Simulation summary

We ran r2SCAN on niobium diffusion along the CSL heterointerface of Cu(111) and β-phase Si3N4(0001) (9:1 surface unit cells, twist angle 0°, in-plane strain in Si3N4 of -0.3% and -0.3%) (remark: this method missed its lab check; an idealized interface) and found that its migration barrier of the pair of substitutional Nb and a vacancy on Cu sites (along [-101]) is 1.57 eV and its migration barrier of the pair of substitutional Nb and a vacancy on Cu sites (along [1-21]) is 1.57 eV.